First-principles data

According to r2SCAN+rVV10, the band of the antisymmetric deformation of CH3 bonded to C (mixed with the scissor of CH2 bonded to C and Ru; C-C stretch of C bonded to three C and Ru; 6 modes per cell) at the reacting site after the step Ru(dmbd)(CO)3 → Ru(dmbd)(CO)2* + CO (dmbd = 2,3-dimethylbutadiene) on (0001)-oriented α-Al2O3 with a hydroxylated surface (15.3 bridging OH sites/nm²) (cell area 1.4 nm²) (remark: such values missed their lab check in r2SCAN+rVV10; the product may have lower forms) has a harmonic wavenumber of the band's lowest mode of 1438 cm-1 and a harmonic wavenumber of the band's highest mode of 1504 cm-1.
At the ωB97X-D3(BJ) level, the gas-phase ligand exchange BH(CH3)2 + BH3 → BH2CH3 + BH2CH3 shows a B-C distance (reacting bond in the first reactant) of 1.57 Å, a B-C Mayer bond order (reacting bond in the first reactant) of 1.17, a Hirshfeld charge on the B in the first reactant of 0.19 e, a B-H distance (reacting bond in the second reactant) of 1.20 Å, a B-H Mayer bond order (reacting bond in the second reactant) of 0.98 and a Hirshfeld charge on the B in the second reactant of 0.18 e.
According to binary-encounter-Bethe (BEB) theory on G0W0 levels//ωB97X-D3(BJ), gaseous Mo(NtBu)2 (name: bis(tert-butylimido)molybdenum) (remark: not checked against measurements; a ground state's spin is unsure) has a peak total electron-impact ionization cross section of 35.1 Å² and an electron energy at the peak of the ionization cross section of 70 eV.
At the TASK level, interstitial F near the interface of SiO2 on Si(001) (model 2) (1.3 Å into the Si from interface 1, bonded to 2 Si at charge +1, bonded to 1 Si at charge -1) (remark: one site in one model; a metastable level in HSE06; includes a wider rearrangement of the stack; the defect moves or rebonds away from this site; the same calculation in HSE06 missed its lab check) shows a transition level above valence band of Si (+1/0) of 0.24 eV.
At the B2GP-PLYP-D3(BJ)//ωB97X-D3(BJ) level, the gas-phase dissociative electron attachment e⁻ + Hf(OMe)4(NMe3) → Hf(OMe)3(NMe3) + OCH3⁻ (remark: not checked against measurements) shows a thermochemical threshold energy at 0 K of 3.75 eV.
At the DD-r2SCAN level, a F substitutional on O in cubic yttrium(III) oxide (spin-polarized, total moment 0 μB at charge state +1 and 1 μB at charge state 0) (remark: such values missed their lab check) shows a vertical photoionization energy (electron release from charge 0) of 2.45 eV.
At the HISS + transition-state theory with a kT/h prefactor level, near-interface trivalent silicon (two Si back bonds, one O back bond), HfSiO4 on Si(001) (0.7 Å into the Si from interface 1, the upper (001) face of Si against HfSiO4, total charge +1, reaction: Si-H + H on an anion → bare Si + H2) (remark: one path at one site in one model; the reactants have a lower arrangement; the same calculation in HSE06 missed its lab check) shows a log10 of the zero-point-corrected forward rate per second (at 125 °C) of 5.3 and a log10 of the zero-point-corrected forward rate per second (at 400 °C) of 8.7.
According to r2SCAN+rVV10, the reaction BH3 → BH2* + H* (dissociative adsorption) on Al(111) surface, no adsorbates or surface termination groups (1.10 nm² surface cell) has a B-H distance at the transition state (a bond that the reaction breaks) of 1.99 Å and a lower bound on the transition state's imaginary frequency of 822 cm-1.
At the r2SCAN+rVV10 level, a single Ag adatom on monolayer h-BN under 1.5% of biaxial tension (remark: this method missed its lab check on metal adatoms) shows an adsorption energy from the free atom (negative if bound) of -0.300 eV.
According to rev-vdW-DF2, RhH(PF3)4 on CO-precovered Rh(111) (5.7 CO/nm²) (surface cell area 1.57 nm²) (remark: this method missed its lab check on clean surfaces; it binds differently on the clean surface) has a change in adsorption energy from the clean surface (positive if weaker) of 0.13 eV.
According to DD-PBE0 on HSE06 geometries, Al on Si's site next to B on C's site in 3C-SiC (F-43m) (3C polytype, charge -1, spin 1/2, about C3v symmetry, nucleus: Si with 4 C at 1.87 to 1.89 Å, 4.66 Å from the atom with the most spin, mean of 3 alike) (remark: the isotropic part lacks core polarization) has an isotropic ²⁹Si hyperfine coupling a of -5.01 MHz and an axial ²⁹Si hyperfine coupling b (A∥ = a + 2b) of -1.18 MHz.
According to RPBE-D3//r2SCAN+rVV10, EtSH adsorbed on fluorinated MgO(111), with 13.1 bridging F per nm² (undissociated, 1.09 molecules/nm²) (remark: not checked against measurements) has an adsorption energy (negative if bound) of -0.33 eV.